Computed values

compound, symmetry, system, method, remark, result
Sc₃ZrCo₈, R3m, "v_{Co}× (site 2 of 4), supercell of 36 atoms", r2SCAN+rVV10, "doubtful: the cells may be in different spin or electronic states, so their differences needn't come from the stated change", density of states within about 0.4 eV of the Fermi level 1.205 states/eV per atom
Hf₄SnSe₉Te, Cm, "2D sheet, 1L", HSE06+D3, -, calculated smallest direct gap 1.090 eV
Sc4Pt2PdAg, R-3m, "Hf substituting for Sc (8-fold site), 1 in 16", r²SCAN, -, density of states within about 0.4 eV of the Fermi level 0.657 states/eV per atom
Sc5Rh6Ga, Immm, "(001) surface, 13.3 Å film", HSE06, doubtful: it includes the strain energy of another functional's geometry, surface energy 1.92 J/m2
Mn₄ZnGaC₂, P6̄m2, -, PET-OMat-S (machine-learned potential), -, bulk modulus 154 GPa
Ta₄Pt, I4/m, -, r²SCAN, -, lattice constant a 7.135 Å; lattice constant c 3.412 Å
RbScTe2, P63/mmc, "neutral Rb interstitial, 32-atom cell", r²SCAN, -, largest shift of a host atom 1.063 Å
Ba₂AuSe, Cmcm, -, PET-OMAD-S (machine-learned potential), without LO-TO splitting, top optical phonon 130 cm-1
TaCo3, I4/mmm, "(100) surface, 3.6 Å film", HSE06, doubtful, work function 4.09 eV
TiRh₈, -, "film, in (110) orientation,, approximately 11 Å thick, {100} in cubic notation, with palladium replacing the outermost rhodium", PBEsol, -, mean distance to the nearest neighbour 2.646 Å; height between the outermost atoms 9.471 Å; distance from a replaced site to the nearest atom of the rest of the film 2.669 Å
Pd12AuSn3, P4/mmm, -, SG4, -, density of states within about 0.4 eV of the Fermi level 0.749 states/eV per atom
(110)-oriented La₅CS₄ surface, I4/m, 19.3 Å thick film, PBEsol, -, work function 2.53 eV
Si₅C, Cm, -, r²SCAN, -, density of states within about 0.4 eV of the Fermi level 0.046 states/eV per atom
ordered K₀.₅Na₀.₅TaS₃, Cm, -, HSE06, -, calculated band gap 0.73 eV
Pt₃TeS₄Se, -, 2D sheet, r2SCAN+SOC, doubtful, electron affinity 4.01 eV
PtNi₂Cu₃, Cm, -, r²SCAN, -, lowest optical phonon at the zone centre (negative if imaginary) 103.3 cm⁻¹